Computed values

Within r2SCAN+SOC, a neutral H interstitial in PdZn2F6 [P-31m] (27-atom cell, from the pure elements) (remark: doubtful: it includes the strain energy of another functional's geometry) is found to have a formation energy of -0.5 eV.
A neutral Nb-on-W antisite (site 2 of 3) in NbW7 [R-3m] (32-atom cell, Nb-rich) was studied in GGA-PBEsol, where its formation energy equals -0.3 eV.
Within r²SCAN, a neutral Sb-on-Bi antisite in PtBiSb [P213] (24-atom cell, from the pure elements) is found to have a formation energy of -0.3 eV.
A neutral Ca vacancy in Ca6InO8 [Fm-3m] (30-atom cell, from the pure elements) was studied in r²SCAN, where its formation energy equals 10.0 eV.
Within r2SCAN+rVV10, a neutral Cu vacancy in Hf2FeCu [Fm-3m] (32-atom cell, from the pure elements) (remark: doubtful: it includes the strain energy of another functional's geometry) is found to have a formation energy of 1.5 eV.
A v_Co⁰ center (14-fold site) in FeCoAl [#156] (36-atom supercell, elemental reference states) was studied in r²SCAN, where its formation energy equals 1.5 eV.
Within OFR2, a v_Sc⁰ center in Y₂ScCu₃ [#123] (24-atom supercell, elemental reference states) (remark: doubtful: it includes the strain energy of another functional's geometry) is found to have a formation energy of 2.6 eV.
A v_Fe⁰ center in Hf₆FeNi [#12] (32-atom supercell, elemental reference states) was studied in r²SCAN, where its formation energy equals 0.7 eV.
Within SevenNet-l3i5 (machine-learned potential), an Oᵢ⁰ center in Sc₂C₃N₆ [#12] (33-atom supercell, elemental reference states) is found to have a formation energy of 0.4 eV.
Within HSE06+D3(BJ), a v_Te⁰ center in TeAsI [#11] (24-atom supercell, elemental reference states) (remark: doubtful: it includes the strain energy of another functional's geometry) is found to have a formation energy of 1.6 eV.
Within r²SCAN, a v_Ba⁰ center (site 2 of 2) in Ba₃NbTi₂O₉ [#164] (30-atom supercell, elemental reference states) (remark: doubtful) is found to have a formation energy of 4.5 eV.
Within HSE, a neutral Ni-on-Fe antisite (next to 2 Co, 4 Fe, 5 Ni and 1 Pd) in Fe6Co2PdNi3 [P2/m] (24-atom cell, from the pure elements) (remark: doubtful: it includes the strain energy of another functional's geometry) is found to have a formation energy of -0.3 eV.
A v_Si⁰ center (next to 4 Mo, 5 Si and 1 W) in NbWMo₂Si₈ [#139] (24-atom supercell, elemental reference states) was studied in WC (remark: doubtful: it includes the strain energy of another functional's geometry), where its formation energy equals 3.3 eV.
A v_La⁰ center in LaRh₂P₂ [#129] (40-atom supercell, elemental reference states) was studied in SCAN (remark: doubtful: it includes the strain energy of another functional's geometry), where its formation energy equals 5.2 eV.
A v_F⁰ center (site 3 of 3) in CaCoF₅ [#15] (28-atom supercell, elemental reference states) was studied in r2SCAN+rVV10 (remark: not the ground state), where its formation energy equals 3.0 eV.
A Mo_Ni⁰ center in MoNiAu₂ [#99] (32-atom supercell, elemental reference states) was studied in PET-OMat-S (machine-learned potential), where its formation energy equals 0.6 eV.
Within GGA-PBEsol, a neutral Ga-on-Ba antisite in BaAu3Ga2 [P6/mmm] (36-atom cell, from the pure elements) is found to have a formation energy of 2.4 eV.
Within HSE, a Va_V⁰ center (next to 1 Ti and 13 V) in TiV₇ [#166] (Ti-rich case, periodic cell with 32 atoms) (remark: doubtful: it includes the strain energy of another functional's geometry) is found to have a formation energy of 1.7 eV.
Within SevenNet-l3i5 (machine-learned potential), a v_Ti⁰ center (site 1 of 5) in Ti₁₂InSn₃ [#47] (32-atom supercell, elemental reference states) is found to have a formation energy of 1.4 eV.
A neutral Au-on-Zr antisite (13-fold site) in Zr6AuSn2 [P31m] (27-atom cell, from the pure elements) was studied in HSE (remark: doubtful: it includes the strain energy of another functional's geometry), where its formation energy equals 1.4 eV.
Within r²SCAN, a neutral Cd interstitial in CdPo [F-43m] (32-atom cell, Cd-rich) is found to have a formation energy of 1.5 eV.
Within MS1, a v_Se⁰ center (3-fold site) in Sb₁₀Se₃ [#166] (Sb-rich case, periodic cell with 52 atoms) (remark: doubtful: it includes the strain energy of another functional's geometry) is found to have a formation energy of 1.6 eV.
An In_Ag⁰ center (site 1 of 4) in Ag₃In₂GaSe₆ [#5] (24-atom supercell, elemental reference states) was studied in GGA-PBEsol, where its formation energy equals 0.7 eV.
An Ag_Y⁰ center in Mg₃Y₃AgCuZn [#174] (27-atom supercell, elemental reference states) was studied in MACE-MPA-0 (machine-learned potential), where its formation energy equals 1.1 eV.